Within PBE, a (0001)-oriented beta-Ge<sub>3</sub>N<sub>4</sub> surface (6.2 Å film) is found to have an ionization energy of 6.21 eV.
Within HSE06@PBE, a (11-20)-oriented GaAl<sub>3</sub>N<sub>4</sub> surface (P3m1) (6.3 Å film) is found to have an ionization energy of 6.73 eV.
a (110)-oriented GaAs surface (4.0 Å film) was studied in HSE06, where its ionization energy equals 5.65 eV. In the lab, it shows an ionisation energy of 5.47 eV (single crystal, (110) face, cleaved surface, photoelectric yield spectra).
Within PBEsol+D3, a (11-20)-oriented LiNbO3-type ZnGeO<sub>3</sub> surface (5.0 Å film) is found to have an ionization energy of 6.45 eV.
Within HSE06@PBE, a (010)-oriented SrSiN<sub>2</sub> surface (P2<sub>1</sub>/c) (3.6 Å film) is found to have an ionization energy of 4.04 eV.
a (110)-oriented Ta<sub>2</sub>O<sub>5</sub> surface (Cmmm) (11.1 Å film) was studied in PBEsol, where its ionization energy equals 6.56 eV.
a (100)-oriented polar orthorhombic HfO<sub>2</sub> surface (Pca2<sub>1</sub>) (10.4 Å film) was studied in r²SCAN, where its ionization energy equals 7.50 eV.
a (11-20)-oriented Ge<sub>3</sub>C surface (R3m) (7.2 Å film) was studied in r²SCAN, where its ionization energy equals 4.41 eV.
Within LDA, a sheet of Ge2Sc2Se5 (P-3m1) (2 layers) is found to have an ionization energy of 6.06 eV.
a (10-10)-oriented KAlMo<sub>2</sub>O<sub>8</sub> surface (P-3m1) (4.9 Å film) was studied in r²SCAN, where its ionization energy equals 6.49 eV.
Within LDA, a sheet of SnGeSe<sub>4</sub> (P2/m) (1 layer) is found to have an ionization energy of 6.05 eV.
a (110)-oriented AlAs surface (6.0 Å film) was studied in r²SCAN, where its ionization energy equals 5.60 eV. In the lab, AlAs (F-43m) shows an ionisation energy of 6 eV.